AFQMC predicts that LiO (No. 187) has a cohesive energy of the solid of 3.740 eV/atom.
r²SCAN gives N3Ta2W (No. 38) an electron-phonon resistivity at 300 K of 43.2 μΩ cm.